Compound, Symmetry, Functional, Result
Ti2Nb2WRu3, P4mm, r2SCAN, electronic DOS in a window of about ±0.2 eV centered on the Fermi energy 0.489 states/eV per atom
La2NiCu, P4/mmm, vdW-DF2, electronic DOS in a window of about ±0.2 eV centered on the Fermi energy 1.140 states/eV per atom; average electron speed at the Fermi level 3.470 10⁵ m/s